Calculated properties

Crystal; Space group; System; Theory; Remark; Structural energy difference relative to the P63/mmc form [meV/atom]
cubic diamond (C); -; -; DFT-r2SCAN; doubtful: it includes the strain energy of another functional's geometry; 102.8
CuSn₃; Pm3̄m, #221; -; DFT-PBEsol; doubtful; 56.78
Mg; C2/m, #12; -; DFT (LDA); doubtful: it includes the strain energy of another functional's geometry; -6.87
CuSe; P6₃/mmc, #194; started as NiAs type; PBE+D4; doubtful: it includes the strain energy of another functional's geometry; 1.96